DFT results

With harmonic transition-state theory on rev-vdW-DF2, we obtain for SiC* dissociation to C* and Si* on the Al/Sc termination of Al3Sc(111) (remark: this method missed its lab check on barriers) a log10(kf/s⁻¹) at 200 °C of 6.6, a log10(kf/s⁻¹) at 300 °C of 7.7 and a log10(kf/s⁻¹) at 400 °C of 8.4. With HSE06//r2SCAN+rVV10, we obtain for the removal of one surface atom as SiCl4(g) on HCl/SiO2(0001) (α-quartz, 7.0 molecules nm⁻² adsorbed on the clean siloxane-bridged surface) (surface area of 1.44 nm² per cell) (remark: not checked against measurements; a rebuilt layer, which a real surface needn't reach; an upper bound) a removal energy at the easiest site found, with any ligands taken from the surface of 2.24 eV. Calculations on a C atom (in C7H9Ru; bonded to 3 C and Ru) of the adsorbed product of the step N-H* + Ru(EtCp)2 → N-Ru(EtCp)* + EtCpH on β-Si3N4(0001) with 6.0 NH2 and 6.0 NH per nm² (coverage 0.67 per nm²) with r2SCAN ΔSCF on r2SCAN+rVV10 geometries (remark: its lab check passed, but had no case like this; the product may have lower forms) yield a BE(C 1s) relative to E_vac of the surface prior to adsorption (single-line experimental calibration) of 288.99 eV. With harmonic transition-state theory on optB88-vdW//rev-vdW-DF2, we obtain for the reaction Ru(cod)(CO)3* → Ru(cod)(CO)2* + CO* on Ru(0001) (cod: 1,5-cyclooctadiene) (remark: the same calculation in rev-vdW-DF2 missed its lab check on barriers; the saddle is mainly another motion than the bond's breaking) a log10(k_rev/s⁻¹) at 300 °C, per site at unit coverages of 8.1 and a log₁₀ of the surface reaction probability per collision from the gas phase at 300 °C of 0.0. Calculations on the reaction SiH2Cl2(g) → SiH2Cl* + Cl* (dissociative adsorption) at the two atoms of the upper terrace's last dimer (bare Si and bare Si) on Si(001)-(2×1):H surface with SB steps of the rebonded type, bare only at the reaction site (A = 4.73 nm² per surface cell) with r2SCAN+rVV10 yield a transition-state interatomic distance of the Si–Si bond made in the reaction of 3.08 angstrom, a d(Cl–Si) at the TS (bond formed) of 2.44 angstrom, a TS bond length of the Si–Cl bond that is cleaved of 2.16 angstrom and a lower bound on the TS imaginary frequency of 59 cm-1. With HSE06 hybrid DFT, we obtain for Mg on Si's site next to a vacancy of C in 4H-SiC in P63mc (4H polytype, charge +1, spin 1/2, on the hexagonal site of Si and the quasi-cubic site of C, about C1 symmetry, nucleus: C with 4 Si at 1.88 to 1.89 Å, 2.91 Å from the atom with the most spin, the 2nd highest in isotropic coupling's size of 3 such) a ¹³C hyperfine A-tensor eigenvalue closest to zero of 7.12 MHz, a ¹³C hyperfine tensor eigenvalue with the second-largest absolute value of 7.41 MHz, a largest-magnitude principal value of the ¹³C hyperfine tensor of 22.3 MHz and a core spin-polarisation contribution to the ¹³C Fermi contact term of -5.31 MHz. Calculations on the reaction Zr* + 4 F* + 2 NH3(g) → Zr vacancy + ZrF4(NH3)2(g) at a top Zr atom (originally bonded to already come out onto the surface, 6.4 Å from its site, and has 6 F) on ZrO2(-111) (monoclinic, fluorinated surface, 18.0 F/nm²) (rebuilt surface geometry, in-plane cell area 1.33 nm²) with rev-vdW-DF2//r2SCAN+rVV10 (remark: not checked against measurements; the surface has many rebuilt forms, and lower ones may exist; the surface is metastable, as it has a lower form) yield an energy of the overall reaction per atom removed of 0.33 eV. Calculations on MgAl2 in No. 141 with RPBE + Boltzmann transport (remark: the same calculation in r2SCAN missed its lab check) yield an a-axis phonon-limited resistivity at 373 K of 8.10 micro-ohm cm, a phonon-limited electrical resistivity along c at 373 K of 9.20 micro-ohm cm and a ρph,avg at 373 K (average over directions) of 8.43 micro-ohm cm. With LAK + Landauer transport, we obtain for oxygen as an interstitial impurity at the asymmetric 35.4° Σ27 boundary (1 -4 1)∥(-11 -4 5) of bcc molybdenum (number 1 of 87 candidate sites, most stable first, ranked by a machine-learned force field, solute areal density 0.79 nm⁻²) (remark: the same calculation in r2SCAN missed its lab check on pure metals' clean boundaries; the solute changed the boundary's structure) a solute contribution to the specific grain boundary resistance of 0.024 fΩ m², an areal resistance of 1.02 fΩ m², a mean electron reflectivity seen from the (1 -4 1) grain of 54.9 %, a mean electron reflectivity seen from the (-11 -4 5) grain of 54.1 % and a Landauer conductance per unit area of 0.5343 ×10¹⁵ S/m². With PBE0-D3(BJ)/SMD//B3LYP-D4 with no outer waters, we obtain for the ligand-exchange equilibrium [Zn(H2O)6]²⁺ + C3H10N2 ⇌ [Zn(C3H10N2)(H2O)4]²⁺ + 2 H2O in water (ligand, in any protonation state: 1,3-diaminopropane) (remark: the same calculation in ωB97M-V/SMD missed its lab check; the method's mean absolute error on like measurements is 8.8 log units) a log10 of the complex formation constant at 25 °C of 12.1. With BEEF-vdW on rev-vdW-DF2 geometries, we obtain for an ordered monolayer of the thiol C8H18S (R-SH → RS* + H*, R = octyl, H* on a surface anion) on bare wurtzite ZnO(10-10) (2.98 molecules per nm², 1 per cell) (remark: not checked against measurements) a reaction energy per molecule relative to the uncoated surface and gas-phase molecules (negative = favorable) of -2.21 eV. With HSE06 (relaxed in HSE06), we obtain for an O vacancy occupied by a single H atom in amorphous In-Sn-Zn-O (In:Sn:Zn = 3:1:2) (remark: a learned potential made the glass; not checked against measurements; leaves out levels buried in the valence band; some of its traps are shallow in r2SCAN, and may ionise in a larger cell) a site-to-site standard deviation of the filled Kohn-Sham defect level, q = -1 of 0.24 eV. Calculations on the dissociation of adsorbed CH3CHCH2 into adsorbed CH2CHCH2 and H on the Co/Si-terminated CoSi2(110) surface with optB88-vdW//rev-vdW-DF2 (remark: not checked against measurements) yield an energy of reaction with all species adsorbed separately of 0.59 eV. With HSE06 on r2SCAN+rVV10 geometries, we obtain for Sn in place of Al at the 180° domain wall on (10-10) in wurtzite AlN (the zigzag inversion boundary IDB*, charge +1, one defect per 93 Å² of wall, wall moving held flat) (remark: not checked against measurements) an Eb of the pristine domain wall (same wall area) of 3.071 eV. With r2SCAN meta-GGA, we obtain for an O atom (bonded to 2 In, 1 Ga and 1 Zn; 3.53 Å from the defect) at an O vacancy holding two H (charge +2; as one H on metal and a hydroxyl; the missing O was bonded to 2 In and 2 Zn; nearest metals In at 2.2 Å, In at 2.6 Å, Zn at 2.7 Å, Zn at 3.0 Å and In at 3.8 Å) in a-In–Ga–Zn–O with cation ratio In:Ga:Zn = 2:1:2 (remark: not checked against measurements; a learned potential made the glass; the structure isn't a minimum in HSE06; without the cell's charged background, about 0.2 eV higher per unit of positive charge; with the core hole its sign may differ) an initial-state O 1s core-level binding energy shift relative to the O average in the defect-free film of 0.38 eV and an initial-state contribution to the O 1s binding energy shift, referenced to the same atom with no defect present of 0.02 eV. With r2SCAN+rVV10, we obtain for a surface W atom (bonded to H and 10 W, and to C and Zr of the adsorbate; level with the adsorbate-free surface's top heavy atom) beside reacted Zr(NMe2)4 (split into C8H23N4Zr (on W) and H (on W)) on clean W(110) (surface coverage 0.88 nm⁻²) (remark: other products may be lower) a W-H bond distance of 1.83 angstrom, a smallest bonded W–W distance of 2.67 angstrom, a largest bond length d(W–W) of 3.18 angstrom, a length of the W-C bond to the adsorbed species of 2.16 angstrom and a length of the W-Zr bond to the adsorbed species of 3.58 angstrom. With B2GP-PLYP-D3(BJ)//ωB97X-D3(BJ), we obtain for the gas-phase bond fission of VOCl3 yielding VOCl2 + Cl (remark: not checked against measurements) a bond strength (BDE, 0 K) of 3.82 eV. Calculations on the reaction O-H* + MoCl5 → O-MoCl4* + HCl at a full inhibitor layer of acetic acid (bound by AcOH + OH* → C2H3O2* + H2O; 6.7 per nm²), less one molecule per cell, on amorphous HfO2 with 6.7 OH/nm² (A = 1.19 nm² per cell) with r2SCAN+rVV10 (remark: not checked against measurements; a surface atom is drawn up, over an unknown barrier; from a constrained structure, not a true saddle; one patch of a glass that a learned potential made) yield an ETS relative to the separated reactants of 1.44 eV, a transition-state energy relative to the adsorbed state of 2.93 eV and a TS energy on the inhibited surface relative to that on the uninhibited surface, each at its best site of 3.39 eV. Calculations on the reaction InH2* + F* + H2(g) → InH3* + HF(g) at a top In atom (originally bonded to 6 F) on (01-12)-oriented InF3 surface (surface area of 1.17 nm² per cell) with HSE06-D3(BJ)//r2SCAN+rVV10 (remark: not checked against measurements; a state may be metastable) yield a ΔE of ligand uptake of 0.90 eV. Calculations on Ge(100)-p(2×2) + 6.3 HBr/nm², adsorbed on the bare buckled-dimer surface (surface area of 1.28 nm² per cell) with r2SCAN+rVV10 (remark: a rebuilt layer, which a real surface needn't reach) yield a mean net atomic charge (Bader) of added H with 1 Ge neighbors of -0.27 e and a mean H-Ge bond distance for added H coordinated to 1 Ge of 1.522 angstrom. With unimolecular rate theory on ωB97M-V//PBE0-D3(BJ), we obtain for gaseous Al(C2H5)I2 (10 Pa partial pressure, N2 buffer gas at 100 Pa) (remark: this method missed its lab check on main-group rates) a log10(total rate constant/s⁻¹) for single-step unimolecular thermal decomposition at 100 °C of -8.5, a log10(total rate constant/s⁻¹) for single-step unimolecular thermal decomposition at 200 °C of -4.0, a log10(total rate constant/s⁻¹) for single-step unimolecular thermal decomposition at 300 °C of -1.1, a log10(total rate constant/s⁻¹) for single-step unimolecular thermal decomposition at 400 °C of 1.0 and a temperature at which the overall one-step unimolecular dissociation rate reaches 0.01 s⁻¹ of 265 °C. With r2SCAN+rVV10, we obtain for the reaction Al* + 3 F* + 2 Sn(acac)2(g) → AlF(acac)2(g) + 2 SnF(acac)(g) at the added Al atom (originally bonded to 5 F) on α-AlF3(01-12) with one added AlF3 unit (1.92 nm² cell) (remark: this method missed its lab check on which materials etch) an energy of the overall reaction per atom removed of 1.95 eV. With LAK on r2SCAN+rVV10 geometries, we obtain for 2H-MoSe2 (P63/mmc) with Re on 2% of the Mo sites (3.2×10²⁰ cm⁻³) (bulk layered crystal, periodic array of neutral dopants, at the undoped r2SCAN+rVV10 lattice, no spin-orbit coupling) (remark: not checked against measurements; one dopant per cell can't show mixed charge states) a free-electron count per dopant of 1. With r2SCAN + Boltzmann transport with a constant mean free path, we obtain for FeB-type TiSi in Pnma (r2SCAN structure, axes b < c < a) (remark: not checked against measurements) a relative resistivity change in a transverse magnetic field (orbital effect, averaged over three axes, B times mean free path of 100 T nm) of 4.3 %, a relative resistivity change in a transverse magnetic field (orbital effect, averaged over three axes, B times mean free path of 1000 T nm) of 130 %, a longitudinal orbital magnetoresistance Δρ/ρ at Bℓ = 100 T nm, averaged over three axes of 1.8 % and a longitudinal orbital magnetoresistance Δρ/ρ at Bℓ = 1000 T nm, averaged over three axes of 35 %.